At the r2SCAN level, Rb₃AcF₆ in P2₁/c, No. 14 shows a formation energy from the elements of -3.5 eV/atom.
According to r2SCAN, LiGaS₂ in I4̄2d, No. 122 has a formation energy from the elements of -1.2 eV/atom.
According to HSE06, Li₃NbO₄ in P4̄3m, No. 215 has a formation energy from the elements of -2.5 eV/atom.
According to r2SCANh, Li₄CuAlSe₄ in I222, No. 23 has a formation energy from the elements of -1.1 eV/atom.
At the r2SCAN level, LiRhPb in Pnma, No. 62 shows a formation energy from the elements of -0.3 eV/atom.
At the r2SCAN level, Cs₂RuPbH₆ in Fm3̄m, No. 225 shows a formation energy from the elements of 0.0 eV/atom.
According to r2SCANh, CuCrO(PO4) in C2/c has a formation energy from the elements of -2.1 eV/atom.
At the r2SCAN level, Fe₂(NH₃)₂S₃ in Cm, No. 8 shows a formation energy from the elements of -0.4 eV/atom.
At the r2SCAN level, BaCu₃Au₂ in P6/mmm, No. 191 shows a formation energy from the elements of -0.2 eV/atom.
At the r2SCAN+U+rVV10 level, AgFeOBr₂ in P2₁/m, No. 11 shows a formation energy from the elements of -0.9 eV/atom.
At the r2SCAN level, YCoGa in Pnma, No. 62 shows a formation energy from the elements of -0.5 eV/atom.
At the r2SCAN level, RbNi2S3 in R-3m shows a formation energy from the elements of -0.8 eV/atom.
According to r2SCAN+rVV10, LaThI6 in I4/m has a formation energy from the elements of -1.5 eV/atom.
At the PBE level, Mg₂Cu₃Zn in R3̄m, No. 166 shows a formation energy from the elements of -0.2 eV/atom.
At the r2SCAN+U level, CuNi₇Mn₂O₁₀ in C2/m, No. 12 shows a formation energy from the elements of -1.3 eV/atom.
At the r2SCAN level, ArCsZnCl3 in P21 shows a formation energy from the elements of -1.5 eV/atom.